Calculated properties

| crystal | symmetry | case | functional | remark | result |
|---|---|---|---|---|---|
| L21 NbRu2Al | - | Mn(Nb), 1 in every 8 substituted | PBEsol+DMFT | - | max. long-lived d moment (PM state) 2.971 μ_B; maximum short-time (τ = 0) d-shell moment 3.276 μ_B |
| TaPtS2Se2 | P3m1 | neutral V(Ta), 24-atom supercell, elemental reference states | r2SCAN+SOC | doubtful: it includes the strain energy of another functional's geometry | E_f 3.4 eV |